Simulation summary

compound	system	functional	remark	result
uncharged 180° domain wall in a CuInP2S6-type monolayer of CuInP2S6	started between two rows of mobile ions, two walls per 4 cells	DFT (PBEsol)	not checked against measurements; the wall may be at a saddle, and functionals differ widely	wall line energy γ_DW (negative values indicate a preference for stripes) -5.48 meV/Å; wall width (from the steepest gradient between rows) 5.3 Å; maximum polar displacement between domain walls normalized to the single-domain value 1.01
uncharged 180° domain wall in an NbOI2-type monolayer of NbOCl2	at +2% strain along the metal-oxygen chain axis with the other axis held, started between two pairs of chains, two walls per 4 cells	r2SCAN+rVV10	not checked against measurements; the wall may be at a saddle, and functionals differ widely	wall line energy γ_DW (negative values indicate a preference for stripes) 0.10 meV/Å; wall width (from the steepest gradient between rows) 3.8 Å; maximum polar displacement between domain walls normalized to the single-domain value 1
an uncharged 180° domain wall in an NbOI2-type monolayer of NbOBr2	at +2% strain along the metal-oxygen chain axis with the other axis held, started within a pair of chains, two walls per 2 cells	DFT (LDA)	not checked against measurements; the wall may be at a saddle, and functionals differ widely	wall line energy γ_DW (negative values indicate a preference for stripes) 0.88 meV/Å; maximum polar displacement between domain walls normalized to the single-domain value 0.97
an uncharged 180° domain wall in an SnS-type monolayer of SnSe	started between two rows, two walls per 10 cells	r2SCAN+rVV10	not checked against measurements; the wall may be at a saddle, and functionals differ widely	wall line energy γ_DW (negative values indicate a preference for stripes) 46.54 meV/Å; wall width (from the steepest gradient between rows) 7.0 Å; maximum polar displacement between domain walls normalized to the single-domain value 0.98